Compound  Space group  Method  Result
Cu2 K1 Na3 P2  Pm  r²SCAN  shortest Cu–P bond length 2.22 angstrom; shortest Na–P bond length 2.96 angstrom; Na–Na nearest-neighbor distance 3.06 angstrom; shortest K–Na bond length 3.12 angstrom
Ca2Cu4SnAs3  P-4m2  r²SCAN  shortest Cu–As bond length 2.35 angstrom; shortest Cu–Sn bond length 2.60 angstrom; shortest Ca–As bond length 3.12 angstrom
La3YSb3  C2  r2SCAN+rVV10  shortest Y–Sb bond length 3.08 angstrom; shortest La–Sb bond length 3.19 angstrom
Rb2KCu2Cl7  I4/mmm  r2SCAN+U+rVV10  shortest Cu–Cl bond length 2.32 angstrom; shortest Rb–Cl bond length 3.26 angstrom; shortest K–Cl bond length 3.32 angstrom
HfZrSn4  Amm2  r²SCAN  Sn–Sn nearest-neighbor distance 2.95 angstrom; shortest Hf–Sn bond length 3.01 angstrom; shortest Zr–Sn bond length 3.01 angstrom
As2 Sr1 Zn1  I4/mmm  r²SCAN  shortest Zn–As bond length 2.55 angstrom; As–As nearest-neighbor distance 2.86 angstrom; shortest Sr–As bond length 3.19 angstrom
NdHg  Pm-3m  r²SCAN  shortest Nd–Hg bond length 3.30 angstrom
Ca2IrPtGe4  Amm2  r²SCAN  shortest Ir–Ge bond length 2.55 angstrom; shortest Pt–Ge bond length 2.58 angstrom; shortest Ca–Ir bond length 2.97 angstrom; shortest Ca–Pt bond length 2.97 angstrom
Al1 La4 Zn3  R-3m  r²SCAN  shortest La–Zn bond length 3.22 angstrom; shortest La–Al bond length 3.28 angstrom
Mg3HfPt12  P4/mmm  r²SCAN  shortest Mg–Pt bond length 2.76 angstrom; Pt–Pt nearest-neighbor distance 2.78 angstrom; shortest Hf–Pt bond length 2.79 angstrom
Ni4 Pd2 V1  P1  r²SCAN  shortest V–Ni bond length 2.41 angstrom; Ni–Ni nearest-neighbor distance 2.43 angstrom; shortest V–Pd bond length 2.50 angstrom; shortest Ni–Pd bond length 2.51 angstrom
Zr3Ag2In4  C2/m  r²SCAN  shortest Ag–In bond length 2.70 angstrom; shortest Zr–Ag bond length 3.12 angstrom; shortest Zr–In bond length 3.12 angstrom
BiPuCl6  R-3  r2SCAN+rVV10  shortest Bi–Cl bond length 2.72 angstrom; shortest Pu–Cl bond length 2.72 angstrom
Ir3 La2 Mg1 Sn4  P-4m2  r²SCAN  shortest Ir–Sn bond length 2.61 angstrom; shortest Mg–Sn bond length 2.75 angstrom; shortest La–Ir bond length 3.42 angstrom
Cu2 Na2 O11 Si4  P-1  r2SCAN+U  shortest Si–O bond length 1.59 angstrom; shortest Cu–O bond length 1.92 angstrom; shortest Na–O bond length 2.29 angstrom
In1 La2 Ni1  P4/mmm  r²SCAN  shortest La–Ni bond length 3.05 angstrom; shortest La–In bond length 3.48 angstrom
Ag1 Co2 Te4  Fd-3m  r²SCAN  shortest Co–Te bond length 2.57 angstrom; shortest Ag–Te bond length 2.70 angstrom
Ga4 La2 Ni3 Pd1  P-4m2  r²SCAN  shortest Ni–Ga bond length 2.40 angstrom; shortest Pd–Ga bond length 2.49 angstrom; shortest La–Ga bond length 3.23 angstrom
Ba2 Bi4 In3  Cmce  r2SCAN+rVV10  shortest In–Bi bond length 3.02 angstrom; shortest Ba–Bi bond length 3.68 angstrom
C14H11Br2N3O2  P-1  r2SCAN+rVV10  shortest H–O bond length 1.03 angstrom; shortest C–H bond length 1.08 angstrom; shortest C–N bond length 1.16 angstrom; shortest C–O bond length 1.34 angstrom; C–C nearest-neighbor distance 1.38 angstrom; shortest C–Br bond length 1.89 angstrom
Ag1 Ca1 Sn2  Cmcm  r²SCAN  shortest Ag–Sn bond length 2.64 angstrom; shortest Ca–Sn bond length 3.45 angstrom
Ag1 Zn2  Cm  r²SCAN  shortest Ag–Zn bond length 2.69 angstrom; Zn–Zn nearest-neighbor distance 2.72 angstrom
Bi1 Ca1 Sb1 Zn2  P3m1  r2SCAN+rVV10  shortest Zn–Sb bond length 2.71 angstrom; shortest Zn–Bi bond length 2.74 angstrom; shortest Ca–Sb bond length 3.20 angstrom
Ba2Co2Ge2C  P-1  r²SCAN  shortest Co–C bond length 1.72 angstrom; shortest Co–Ge bond length 2.31 angstrom; shortest Ba–C bond length 2.87 angstrom
K2 Np1 Pu1 Se4  P2/m  r2SCAN+rVV10  shortest Pu–Se bond length 2.94 angstrom; shortest Np–Se bond length 2.95 angstrom; shortest K–Se bond length 3.30 angstrom
Ca1 La2 Rh1  R-3m  r²SCAN  shortest La–Rh bond length 2.86 angstrom; Ca–Ca nearest-neighbor distance 4.12 angstrom
B1 Pt6 Y2 Zn1  R-3m  r²SCAN  shortest Pt–B bond length 2.09 angstrom; shortest Pt–Zn bond length 2.52 angstrom; shortest Y–Pt bond length 3.00 angstrom
Ir1 Rh4 Zn5  P4/mmm  r²SCAN  shortest Rh–Zn bond length 2.58 angstrom; shortest Ir–Zn bond length 2.60 angstrom
Co1 F1 Na2 O4 P1  Pbcn  r2SCAN+U  shortest P–O bond length 1.52 angstrom; shortest Co–O bond length 2.05 angstrom; shortest Co–F bond length 2.08 angstrom; shortest Na–O bond length 2.28 angstrom; shortest Na–F bond length 2.31 angstrom
Cl5 Cs1 Pb1 Tl2  Immm  r2SCAN+rVV10  shortest Pb–Cl bond length 2.73 angstrom; shortest Tl–Cl bond length 3.01 angstrom; shortest Cs–Cl bond length 3.78 angstrom
Br8 La1 Na1 Pb2  P2/m  r2SCAN+rVV10  shortest Pb–Br bond length 2.93 angstrom; shortest La–Br bond length 2.94 angstrom; shortest Na–Br bond length 2.96 angstrom
Br1 F2 Hg1 Na1  P2_1/m  r2SCAN+rVV10  shortest Hg–F bond length 2.18 angstrom; shortest Na–F bond length 2.22 angstrom; shortest Hg–Br bond length 2.51 angstrom